First-principles data

- a-In–Ga–Zn–O with cation ratio In:Ga:Zn = 2:2:1, O atom (bonded to 2 In and 1 Ga; 2.99 Å from the defect) at interstitial H (charge +1; as a hydroxyl; nearest metals Zn at 2.5 Å, Zn at 2.7 Å, Ga at 2.8 Å, In at 2.8 Å and In at 2.9 Å): LAK on r2SCAN geometries (remark: such values missed their lab check; a learned potential made the glass) ¹⁷O quadrupolar coupling constant C_Q 4.14 MHz
- a-In–Ga–Zn–O with cation ratio In:Ga:Zn = 4:2:3, O atom (bonded to 2 In, 1 Ga and 1 Zn; 3.15 Å from the defect) at an O vacancy holding one H (charge +1; as H on metal; the missing O was bonded to 3 In; nearest metals In at 2.1 Å, In at 2.2 Å, In at 2.4 Å, In at 3.1 Å and In at 3.2 Å): HSE06 on r2SCAN geometries (remark: such values missed their lab check; a learned potential made the glass; the sign means little, as η is near 1) ¹⁷O quadrupolar coupling constant C_Q -2.68 MHz
- amorphous InGaZnO4 quenched at 270 K/ps, O atom (bonded to 1 In, 1 Ga and 1 Zn; 2.86 Å from the defect) at an O vacancy (charge 0; the missing O was bonded to 2 In, 1 Ga and 1 Zn; nearest metals Ga at 1.6 Å, In at 1.9 Å, Zn at 2.0 Å, In at 2.3 Å and In at 3.6 Å): HSE06 on r2SCAN geometries (remark: such values missed their lab check; a learned potential made the glass) ¹⁷O quadrupolar coupling constant C_Q 2.74 MHz
- amorphous In-Ga-Zn oxide (In:Ga:Zn = 10:1:1), O atom (bonded to 3 In at 2.00 to 2.18 Å), defect-free, quenched sample 1: HSE06 on r2SCAN geometries (remark: such values missed their lab check; a learned potential made the glass) ¹⁷O quadrupolar coupling constant C_Q 4.04 MHz
- amorphous In-Ga-Zn oxide (In:Ga:Zn = 2:1:1), O atom (bonded to 1 In and 2 Zn; 3.44 Å from the defect) at an O vacancy holding one H (charge -1; as H on metal; the missing O was bonded to 1 Ga and 2 Zn; nearest metals Zn at 1.6 Å, Ga at 1.6 Å, Zn at 2.2 Å, Zn at 2.6 Å and In at 3.3 Å): DFT-r2SCAN (remark: such values missed their lab check; a learned potential made the glass; the structure isn't a minimum in HSE06; it may ionize in a larger cell; metals trap two of the electrons, and in HSE06 such forms are almost never as stable as charge +1) ¹⁷O quadrupolar coupling constant C_Q 4.65 MHz, quadrupolar asymmetry parameter η_Q 0.52
- amorphous In-Ga oxide (In:Ga = 1:5), O atom (bonded to 3 Ga; 2.86 Å from the defect) at an O vacancy holding one H (charge +1; as H on metal; the missing O was bonded to 3 Ga; nearest metals Ga at 1.8 Å, Ga at 1.8 Å, Ga at 2.2 Å, Ga at 3.5 Å and Ga at 3.9 Å): HSE06 on r2SCAN geometries (remark: such values missed their lab check; a learned potential made the glass) ¹⁷O quadrupolar coupling constant C_Q 5.11 MHz
- non-crystalline In-Zn oxide of metal composition In:Zn = 1:5, O atom (bonded to 4 Zn; 3.91 Å from the defect) at interstitial H (charge +1; as a hydroxyl; nearest metals Zn at 2.5 Å, Zn at 2.5 Å, Zn at 2.5 Å, Zn at 2.6 Å and Zn at 2.7 Å): LAK on r2SCAN geometries (remark: such values missed their lab check; a learned potential made the glass; the sign means little, as η is near 1) ¹⁷O quadrupolar coupling constant C_Q -1.61 MHz
- amorphous form of In2O3, O atom (bonded to 5 In; to 4 In without the defect; 3.71 Å from the defect) at an O vacancy holding one H (charge +1; as H on metal; the missing O was bonded to 4 In; nearest metals In at 2.0 Å, In at 2.5 Å, In at 2.6 Å, In at 3.0 Å and In at 3.7 Å): LAK on r2SCAN geometries (remark: such values missed their lab check; a learned potential made the glass; the sign means little, as η is near 1) ¹⁷O quadrupolar coupling constant C_Q 1.77 MHz